Computed values

Q: What does DD-RSH-CAM give for an interstitial O atom in AlGa3P4 [P-43m, #215] (ordered phase of the alloy)?
A: The O–P nearest-neighbour bond length for charge 0 is 1.57 Å and the O–Al nearest-neighbour bond length for charge -2 is 1.83 Å.